Simulation summary

At the HSE level, Ag3Y4Ca2 (space group Amm2) (remark: doubtful: it includes the strain energy of another functional's geometry) shows an energy of formation of -0.13 eV per atom.

According to PET-OMAD-S (machine-learned potential), TiScP (space group P4/nmm) has an energy of formation of -1.23 eV per atom.

At the MS1 level, Ir5Nb3 (space group Amm2) shows an energy of formation of -0.56 eV per atom.

At the WC level, CoCu3Se4 (space group P-43m) (remark: doubtful: it includes the strain energy of another functional's geometry) shows an energy of formation of -0.12 eV per atom.

According to PBEsol+D3, Na3Sr3As2Sb (space group P-62m) (remark: doubtful: it includes the strain energy of another functional's geometry) has an energy of formation of -1.00 eV per atom.

At the rev-vdW-DF2 level, an ultrathin sheet of ordered In0.875Ga0.125Se (space group R3m) (1L) (remark: doubtful: it includes the strain energy of another functional's geometry) shows an energy of formation of -0.43 eV per atom.

According to MACE-MPA-0 (machine-learned potential), Sn2BaO3 (space group Cmcm) has an energy of formation of -1.94 eV per atom.

At the GGA-PBEsol level, SrCoTeO5 (space group C2/c) shows an energy of formation of -1.55 eV per atom.